DFT results

We ran r²SCAN+rVV10 on the reaction SiMe3(NEt2) → SiMe3* + NEt2* (SiMe3(NEt2) = (diethylamino)trimethylsilane) on amorphous HfO2 surface bearing 6.7 OH groups per nm² (1.19 nm² surface unit cell) (remark: a product has no bond to the surface, and might desorb; one patch of a glass that a learned potential made) and found that its r(Si–O) for the bond formed, product structure is 1.65 angstrom and its r(N–Hf) for the bond formed, product structure is 2.18 angstrom.
We ran r²SCAN+rVV10 on the reaction SiH3Me → SiH2Me* + H* (opening one of the surface's Si-O bonds; SiH3Me = methylsilane) on dried amorphous SiO2, with strained, exposed Si and 1.4 free OH per nm² (1.45 nm² cell) (remark: one patch of a glass that a learned potential made; the slab has a lower form) and found that its r(Si–O) for the bond formed, product structure is 1.66 angstrom and its r(H–Si) for the bond formed, product structure is 1.45 angstrom.